| compound | symmetry | system | functional | remark | result | measured |
|---|---|---|---|---|---|---|
| O-modified Ru(0001) (adatom coverage 0.25 ML) | - | - | r2SCAN+rVV10 | the slab's magnetism may be an artefact; the added element's arrangement is assumed | work function 5.3 eV | - |
| an isolated pair of neutral Se and Ag atoms | - | lowest electronic state found, relative to the separate atoms | scalar-relativistic PBE0 | not checked against measurements | interaction energy (0.7 Å apart) 762.5 eV; interaction energy (0.8 Å apart) 470.7 eV; interaction energy (0.9 Å apart) 291.0 eV; interaction energy (1 Å apart) 178.3 eV; interaction energy (1.1 Å apart) 110.0 eV; interaction energy (1.2 Å apart) 68.66 eV | - |
| CO on clean Pd(111) | - | not dissociated, surface concentration 0.95E14 cm-2 | rev-vdW-DF2 | the same calculation in r2SCAN+rVV10 missed its lab check | adsorption energy (negative if bound) -2.12 eV | - |
| gas-phase reaction MoO2(acac)2 → MoO(acac)2 + O | - | acac: acetylacetonate | r2SCAN+rVV10//PBE0-D3(BJ) | not checked against measurements; a ground state's spin is unsure | reaction enthalpy at 298 K 587.6 kJ/mol | - |
| the gas-phase ion-pair formation e⁻ + AsH2(OMe) → AsH(OMe)⁺ + H⁻ + e⁻ | - | - | ωB97M-V//ωB97X-D3(BJ) | not checked against measurements | thermochemical threshold energy at 0 K 10.09 eV | - |
| ZrO2 | P42/nmc | Zn on Zr's site, in the growth that favours it most, with chemical potentials relative to the elements of -2.18 eV for Zn and -8.96 eV for Zr | r2SCAN with HSE06 band edges | not checked against measurements | formation energy with Fermi level in mid gap 0.44 eV | - |
| unsupported (-201) thin film of β-phase (C2/m) Ga$_{2}$O$_{3}$ with a thickness of 6 cation layers | - | hkl for a 12.2 × 3.0 × 5.8 Å cell, ε$_{biax}$ = -2%, bare | r2SCAN+rVV10 | not checked against measurements | spacing between cation layers 1 and 2 (counted from the surface, mean of both faces) 1.373 Å; spacing between cation layers 2 and 3 (counted from the surface, mean of both faces) 3.038 Å; spacing between cation layers 3 and 4 (counted from the surface, mean of both faces) 1.893 Å | - |
| free-standing (100) film of 6 cation layers cut from body-centred tetragonal (P42/mnm) AlN | - | hkl relative to a 5.3 Å × 5.3 Å × 3.1 Å cell, unpassivated | r2SCAN+rVV10 | the same calculation in HSE06 missed its lab check; the k-mesh can miss a band edge | ionisation energy (from the bulk band edge, mean of both faces) 6.22 eV | - |
| O vacancy with added S near the amorphous SiO$_{2}$/amorphous InGaZnO$_{4}$ interface (model 2) | - | 6.6 Å into the a-InGaZnO$_{4}$ from interface 1 | HISS | one site in one model; a nearby site is lower; a lower state of another sort isn't counted; a lower structure may be missing; not checked against measurements | passivation reaction energy (negative if exothermic) exchanging atoms with orthorhombic S8 (Fermi level at mid-gap of amorphous InGaZnO4) -1.15 eV; passivation reaction energy (negative if exothermic) from H2S, releasing H2 (Fermi level at mid-gap of amorphous InGaZnO4) -0.65 eV | - |
| low-density non-crystalline InGaZnO$_{4}$ (mass density 4.75 g/cm³) | - | O atom (neighbours Ga at 1.86 Å (which has 4 O), Zn at 1.91 Å (3 O), Ga at 2.05 Å (5 O); 2.7 Å from the defect) at interstitial H (charge 0; as H on metal; nearest metals Zn at 1.6 Å, Ga at 3.5 Å, Ga at 4.1 Å, Ga at 4.2 Å and In at 4.4 Å) | LAK on r2SCAN geometries | a learned potential made the glass; this form is never the stable one in HSE06 | net s spin on the atom (in its PAW sphere) 0.006 electrons; net p spin on the atom (in its PAW sphere) 0.142 electrons | - |
| amorphous In-Ga-Zn oxide (In:Ga:Zn = 3:1:2) | - | H atom (neighbours Zn at 1.68 Å (which has 3 O), In at 1.84 Å (4 O); nearest O at 2.64 and 2.68 Å) at an O vacancy holding one H (charge +1; as H on metal; the missing O was bonded to 3 In and 1 Zn; nearest metals Zn at 1.7 Å, In at 2.2 Å, In at 2.5 Å, In at 2.6 Å and In at 3.4 Å) | LAK on r2SCAN geometries | such values missed their lab check, which had only other elements; a learned potential made the glass; includes a lasting rearrangement of the glass | quadrupole coupling C_Q of ²H 0.059 MHz; field-gradient asymmetry η 0.53 | - |
| Sc-doped polar orthorhombic (Pca2_1) Hf$_{0.5}$Zr$_{0.5}$O$_{2}$ with Sc on 6.25% of cation sites, compensating vacancies on 1.56% and uncompensated vacancies on 1.56% of the O sites | - | fully relaxed, single Hf$_{15}$Zr$_{15}$Sc$_{2}$O$_{62}$ SQS | DFT (LDA) | not checked against measurements | Hill bulk modulus 223 GPa; Hill shear modulus 106 GPa | - |
| gaseous GeMe3Br | - | - | PBE0-D3(BJ) | - | Ge-C distance (centre to ligand) 1.939 Å; Ge-Br distance (centre to ligand) 2.337 Å; intrinsic atomic orbital charge on the central Ge 1.00 e; Bader charge on the central Ge 1.61 e | - |
| cubic diamond (carbon) | - | chlorine interstitial defect ($\mathrm{Cl_{i}}$), defects of charge -1 at 1×10²⁰ cm⁻³, 300 K, single-mode relaxation time approximation, no scattering by free electrons or holes | HSE06 (partly with r2SCAN force constants) + T-matrix and Boltzmann transport | the same calculation in r2SCAN missed its lab check on dopants that give free carriers; from a small supercell, whose images affect the defect strongly | phonon frequency (below which 50% of the heat is carried) 4.8 THz; phonon mean free path (below which 50% of the heat is carried) 2600 nm | - |
| pre-reaction complex of the gas-phase ligand exchange RhCl₃ + Al(C₂H₅)₃ → Rh(C₂H₅)Cl₂ + Al(C₂H₅)₂Cl | - | singlet | PBE0-D3(BJ)//ωB97X-D3(BJ) | not checked against measurements; a ground state's spin is unsure | enthalpy at 298 K relative to the separated reactants -133.5 kJ/mol | - |
| Ge dangling bond with mixed back-bonding (two Si, one Ge) near SiO$_{2}$-covered relaxed Si$_{0.25}$Ge$_{0.75}$(001) | - | 0.9 Å into the Si0.25Ge0.75 from interface 1, total charge 0, reaction: Ge• + H2 → Ge-H + H | LC-ωPBE | one path at one site in one model; the released atom ends up bonded, not free; the same calculation in HSE06 missed its lab check | energy of the initial state relative to the neutral dangling bond alone and H2 in the gas 0.06 eV; energy of the transition state relative to the neutral dangling bond alone and H2 in the gas 1.14 eV; reaction energy from separated reactants to separated products 1.13 eV | - |
| gas-phase reaction ZnH(NH2) → Zn(NH2) + H | - | - | a collision-limit estimate on ωB97M-V//PBE0-D3(BJ) | not checked against measurements | log10 of an upper bound on the high-pressure rate constant in s⁻¹ (200 °C) -21.6; log10 of an upper bound on the high-pressure rate constant in s⁻¹ (300 °C) -15.0; log10 of an upper bound on the high-pressure rate constant in s⁻¹ (400 °C) -10.3 | - |
| the reaction CH2CHC* → CHCHC* + H* on Si-terminated TiSi(210) (axes b < c < a) | - | - | harmonic transition-state theory on r2SCAN+rVV10//rev-vdW-DF2 | the same calculation in rev-vdW-DF2 missed its lab check on barriers | log10 of the forward rate constant in s⁻¹ (200 °C) 4.2; log10 of the forward rate constant in s⁻¹ (300 °C) 5.7; log10 of the forward rate constant in s⁻¹ (400 °C) 6.7; log10 of the backward rate constant in s⁻¹ (300 °C, per site at unit coverages) 6.1 | - |
| gas-phase electron-impact dissociative ionization Ta(NH$_{2}$) + e⁻ → Ta⁺ + NH$_{2}$ + 2e⁻ | - | - | PBE0-D3(BJ)//ωB97X-D3(BJ) | not checked against measurements; an atom's spin-orbit lowering may be too small | thermochemical threshold energy at 0 K 11.38 eV | - |
| noncentrosymmetric orthorhombic Pca2₁ polymorph of HfO$_{2}$ | - | -3% biaxially strained (101) film, homogeneous polarization reversal, O ions traversing the metal planes, Pbcm path | r2SCAN+rVV10 | this method missed its lab check; real films switch at far lower fields | intrinsic coercive field from the path's steepest slope (forward) 14.6 MV/cm; intrinsic coercive field from the path's steepest slope (backward) 14.6 MV/cm | - |
| CHCHC adsorbed on the Rh(111) surface precovered with 4.0 × 10^14 I atoms/cm² | - | supercell area of 1.01 nm² | rev-vdW-DF2 | - | net Bader charge on the adsorbate -0.48 e; work function change on adsorption -0.08 eV; highest harmonic wavenumber of the adsorbate 3013 cm-1 | - |
| monoclinic (P21/c) HfO2 with Sr on 3.12% of the cation sites and compensating vacancies on 1.56% of the O sites | - | clamped to the polar phase's (001) plane at -2% biaxial strain, in its own lowest orientation, one quasi-random Hf31SrO63 cell | r2SCAN+rVV10 | - | mean Bader charge of Sr 1.58 e; mean Bader charge of Hf 2.71 e; mean Bader charge of O -1.36 e | - |
| cubic cobalt monosilicide | P2$_{1}$3 | (310) surface plane, outer planes as cut: Co/Si/Co/Co at depths of 0.0/0.3/0.4/0.5 Å | optB88-vdW//rev-vdW-DF2 | not checked against measurements | work function 4.7 eV | CoSi (P213): work function = 4.87 eV (polycrystal) |
| amorphous In-Ga-Zn oxide (In:Ga:Zn = 2:1:3) | - | O atom (of a hydroxyl; neighbours Zn at 1.98 Å (which has 4 O), In at 2.16 Å (5 O), Zn at 2.33 Å (4 O); H at 1.014 Å; 1.01 Å from the defect) at an O vacancy holding two H (charge +2; as one H on metal and a hydroxyl; the missing O was bonded to 1 In and 2 Zn; nearest metals Zn at 1.9 Å, In at 2.2 Å, Zn at 2.4 Å, In at 3.1 Å and Zn at 3.6 Å) | HSE06 ΔSCF on r2SCAN geometries | a learned potential made the glass; without the cell's charged background, about 0.2 eV higher per unit of positive charge | core-level O 1s binding-energy shift (relative to its element's mean in the defect-free film) 1.17 eV | - |